Calculated properties

r²SCAN+rVV10 run on Ti2AsTe6 in C2/m finished: σ_abs/V for a small spherical nanoparticle in water at λ = 400–700 nm = 11 μm²/μm³, σ_abs/V for a small spherical nanoparticle in water at λ = 700–1350 nm = 7.0 μm²/μm³
DFT-r2SCAN run on Ca4RhP in P4/mmm finished: unscreened Drude plasma frequency ħω_p = 3.20 eV, smallest principal Drude plasma energy ħω_p = 2.37 eV, lowest volume plasmon energy Ep = 1.25 eV, width of the transparency window above the plasmon = 0.00 eV, solar absorptance at zero transmittance = 63 %, T_lum (film thickness 10 nm) = 44 %